Computed values

amorphous In-Ga-Zn oxide (In:Ga:Zn = 5:1:6), O atom (bonded to 3 In and 1 Zn at 2.05 to 2.24 Å), defect-free, quenched sample 6 by HSE06 on r²SCAN geometries (remark: such values missed their lab check; a learned potential made the glass) → oxygen-17 quadrupolar coupling C_Q 2.48 MHz
hexagonal La2O3 in P-3m1, Al on La's site next to a vacancy of O, charge -1, spin 1/2, on the O site with 4 La at a mean 2.39 Å, about Cs symmetry by DD-PBE0 on HSE06 geometries → summed spin population Σρ(Al) 0.00 electrons, summed spin population Σρ(La) 0.61 electrons, summed spin population Σρ(O) 0.39 electrons
surface-hydroxylated bixbyite-structured Y2O3(111) bearing 3.1 bridge-bonded OH per nm², C atom (in C5HF6O2; bonded to O and 2 C; one of 2 alike) of reacted hexafluoroacetylacetone (enol) (split into C5HF6O2 (on Y) and H (on O)), adsorbed at a surface density of 0.52 × 10¹⁴ per cm² by r²SCAN+rVV10 (remark: other products may be lower) → r(C-O) 1.24 Å, min. C-C bond distance 1.40 Å, d_max(C–C) 1.54 Å, Δz above the uppermost heavy atom of the adsorbate-free surface 1.8 Å
interstitial H atom near the interface of HfO2 with GaN(0001), 1.1 Å into the amorphous HfO2 from interface 1, the Ga face, (0001), of GaN against HfO2, bonded to 1 O at charge +1, bonded to 1 Ga + 1 Hf at charge -1 by TASK (remark: one site in one model; the H stays a proton, with its electrons on the stack's own atoms; its depth differs with its charge; the same calculation in HSE06 missed its lab check) → effective correlation energy U_eff at charge state 0 -4.26 eV
bare (001) surface of monoclinic HfO2, etch step CF3I(g) → CF3 (on 1 O) + I (on 2 Hf), with the surface's O-Hf and Hf-O formed, and O-Hf and Hf-O parted (CF3I breaking its C-I bond), in-plane supercell area: 1.06 nm2 by transition-state theory on rev-vdW-DF2//r²SCAN+rVV10 (remark: not checked against measurements; the surface is metastable, as it has a lower form) → log10(rate/s⁻¹) per free site, from the gas at 1 Torr and 25 °C -16.6, log10(rate/s⁻¹) per free site, from the gas at 1 Torr and 250 °C -9.1, log10(rate/s⁻¹) per free site, from the gas at 1 Torr and 600 °C -4.9, log10 k_ads→TS (s⁻¹) at 25 °C, adsorbed state as reactant -14.0, log10 k_ads→TS (s⁻¹) at 250 °C, adsorbed state as reactant -2.7, log10 k_ads→TS (s⁻¹) at 600 °C, adsorbed state as reactant 3.3
Ag self-diffusion in bulk fcc Ag by RPBE (remark: the same calculation in r2SCAN missed its lab check) → migration barrier of the Ag vacancy 0.52 eV, migration barrier of the Ag self-interstitial 0.07 eV
amorphous indium gallium zinc oxide with an atomic ratio of In:Ga:Zn = 3:1:2, Zn atom (bonded to 4 O; 3.17 Å from the defect) at an O vacancy holding one H (charge -1; as H on metal; the missing O was bonded to 1 In and 2 Zn; nearest metals Zn at 1.8 Å, Zn at 2.0 Å, In at 2.1 Å, In at 3.3 Å and Ga at 3.4 Å) by r²SCAN (remark: such values missed their lab check; a learned potential made the glass; it may ionize in a larger cell; metals trap two of the electrons, and in HSE06 such forms are almost never as stable as charge +1) → ⁶⁷Zn quadrupole coupling C_Q (eQV_zz/h) -30.6 MHz, quadrupole asymmetry parameter η 0.67
AlN(0001) surface precovered with 3/4 ML OH and 1/4 ML H2O atop Al, with 4.0 HCl per nm² then adsorbed, in-plane supercell area: 1.00 nm2 by r²SCAN+rVV10 (remark: a rebuilt layer, which a real surface needn't reach; the polar slab has an unscreened field; the starting surface has a lower form) → number of broken back bonds per cell 9